Within OFR2, AuPd4NiSn2 (space group No. 38) is found to have a DOS within ~0.2 eV of EF of 0.449 states/eV per atom. Co2RhNi2Al5 (space group No. 38) was studied in TM, where its DOS within ~0.2 eV of EF equals 0.523 states/eV per atom. Sc2FeGa4Sn2 (space group No. 139) (-0.75% (001) biaxial strain) was studied in DFT-LDA (remark: doubtful), where its DOS within ~0.2 eV of EF equals 0.272 states/eV per atom. Within rSCAN, Au2PbSb (space group No. 123) is found to have a DOS within ~0.2 eV of EF of 0.437 states/eV per atom and a Fermi-surface average of vF of 11.25 10⁵ m/s. Ca2Hg3Cu2 (space group C2/m) was studied in GGA-PBEsol, where its DOS within ~0.2 eV of EF equals 0.452 states/eV per atom. La4Sc2O (space group No. 139) was studied in r²SCAN, where its DOS within ~0.2 eV of EF equals 1.419 states/eV per atom. Within SCAN, TaNbVN3 (space group No. 156) (+1.5% (0001) biaxial strain) is found to have a DOS within ~0.2 eV of EF of 0.105 states/eV per atom. VMoFe2As4 (space group No. 6) was studied in GGA-PBEsol, where its DOS within ~0.2 eV of EF equals 0.675 states/eV per atom, its DOS spin polarization near EF equals -28.86 % and its largest local spin magnetic moment μ_spin equals 1.938 μ_B. Ca3LaSe4 (space group No. 65) (-0.75% axial strain in the [010] direction) was studied in GGA-PBEsol, where its DOS within ~0.2 eV of EF equals 0.261 states/eV per atom, its strain energy equals 0.694 meV per atom and its uniaxial stress (tension positive) equals -1.019 GPa. Cr4Zn2CN (space group No. 164) was studied in DFT-LDA, where its DOS within ~0.2 eV of EF equals 0.808 states/eV per atom. rocksalt indium phosphide (+2.4% axial strain in the [110] direction) was studied in HSE03, where its DOS within ~0.2 eV of EF equals 0.458 states/eV per atom and its Fermi-surface average of vF equals 7.732 10⁵ m/s. GdZnSi (space group No. 187) was studied in HISS, where its DOS within ~0.2 eV of EF equals 0.313 states/eV per atom, its DOS spin polarization near EF equals -8.24 % and its largest local spin magnetic moment μ_spin equals 7.149 μ_B. Within r²SCAN, Pt2CoNiAl6 (space group Pm) (+4.5% biaxial strain in the (001) plane, other dimensions held) is found to have a DOS within ~0.2 eV of EF of 0.326 states/eV per atom, a strain energy of 62.10 meV per atom and a mean biaxial stress (tension positive) of 13.54 GPa. Within r²SCAN, Ni3Ag3Sn2 (space group No. 99) (-2.4% (001) biaxial strain) is found to have a DOS within ~0.2 eV of EF of 0.563 states/eV per atom and a mean biaxial stress (tension positive) of -0.565 GPa. A15 Ta3Sn was studied in HSE, where its DOS within ~0.2 eV of EF equals 0.851 states/eV per atom. Sr2CoGe (space group No. 160) (lattice parameters set to Sr2IrGe values) was studied in r²SCAN, where its DOS within ~0.2 eV of EF equals 1.018 states/eV per atom and its Poisson's ratio (Voigt–Reuss–Hill average) equals 0.265. Within MS-B86bl, PdCuAsO (space group No. 129) (+0.75% (001) biaxial strain) is found to have a DOS within ~0.2 eV of EF of 0.538 states/eV per atom. Within GGA-PBEsol, HgBeP (space group P63/mmc) is found to have a DOS within ~0.2 eV of EF of 0.282 states/eV per atom. Within GGA-PBEsol, Ba2CoAu (space group No. 160) (lattice parameters set to Ba2IrAu values) is found to have a DOS within ~0.2 eV of EF of 1.345 states/eV per atom, a DOS spin polarization near EF of -43.33 % and a largest local spin magnetic moment μ_spin of 1.091 μ_B. Within AM05, SrPdP (space group No. 194) is found to have a DOS within ~0.2 eV of EF of 0.572 states/eV per atom. Ti3MoAl2 (space group No. 123) (under an applied pressure of 2 GPa) was studied in TM, where its DOS within ~0.2 eV of EF equals 0.659 states/eV per atom. USbTe (space group No. 129) was studied in r²SCAN, where its DOS within ~0.2 eV of EF equals 0.803 states/eV per atom, its DOS spin polarization near EF equals 80.60 %, its Hill shear modulus equals 40.84 GPa, its Hill-averaged Young's modulus equals 100.7 GPa, its elastic stiffness constant C11 equals 110.7 GPa and its elastic stiffness constant C12 equals 55.89 GPa. Within DFT-LDA, InAu2Sb (space group No. 123) (-0.5% axial strain in the [100] direction) is found to have a DOS within ~0.2 eV of EF of 0.382 states/eV per atom and a Fermi-surface average of vF of 10.88 10⁵ m/s. MnCo2In (space group No. 225) was studied in GGA-PBEsol, where its DOS within ~0.2 eV of EF equals 0.823 states/eV per atom, its Fermi-surface average of vF equals 1.981 10⁵ m/s, its DOS spin polarization near EF equals 33.23 %, its Hill shear modulus equals 71.15 GPa, its Hill-averaged Young's modulus equals 188.8 GPa and its elastic stiffness constant C11 equals 229.0 GPa.